Computed values

## B2Mn3Y (No. 191)
r2SCAN results
Bader volume averaged over Y sites: 14.2 Å3
Bader volume averaged over Mn sites: 12.3 Å3
Bader volume averaged over B sites: 11.4 Å3

## GaIr4Zn3 (No. 139)
r2SCAN results
remark: metallic, and in good metals electrons carry most of the heat
Pugh ratio (K/G): 2.25
longitudinal wave speed cL: 4.89 km s⁻¹
sound velocity vT (shear mode): 2.58 km s⁻¹
Debye velocity: 2.89 km s⁻¹
Debye temperature θD: 360 K
minimum lattice thermal conductivity: 0.98 W/mK

## C30H40CoN6 (No. 2)
r²SCAN+rVV10 results
electron occupation of the 2p subshell per nitrogen atom: 3.9
VBM-referenced center of mass of the occupied N 2p partial DOS: -5.30 eV
electron occupation of the 1s subshell per hydrogen atom: 0.6
VBM-referenced center of mass of the occupied H 1s partial DOS: -6.44 eV
electron occupation of the 3d subshell per cobalt atom: 7.5
VBM-referenced center of mass of the occupied Co 3d partial DOS: -1.35 eV

## Ba2H6LiNa (No. 225)
r2SCAN results
position of the highest-frequency peak in the hydrogen NQR spectrum: 0.009 MHz

## C10H18CoN2O8 (No. 14)
r²SCAN+rVV10 results
n-type DOS effective mass: 6.5 m₀
effective density of states at the conduction band edge at room temperature: 4.1e+20 cm^-3
separation between the lowest conduction band and the next one of the same spin: 0.00 eV
exchange splitting between the conduction band minima of the two spin channels: 1.02 eV
mh*: 8.1 m₀
hole DOS mass mdh: 8.9 m₀

## Ba3P2Se8 (No. 14)
r²SCAN+rVV10 shifted to the HSE06 gap results
computed excess of the optical onset over the energy gap: 0.54 eV
photon energy at which the direct absorption coefficient reaches 10 μm⁻¹: 3.15 eV
optical absorption coefficient for vertical transitions at a wavelength of 589 nm: 0.016 per μm
ideal PCE at 0.5 μm absorber thickness (direct transitions only): 10.3 %

## S3SeTaTl3 (No. 160)
r²SCAN shifted to the HSE06 gap+SOC results
ordinary-ray index of refraction at a wavelength of 589 nm: 2.98
n (E ∥ c, λ = 589 nm): 3.03

## NiCu (P-6m2)
r2SCAN results
bulk modulus B0: 192 GPa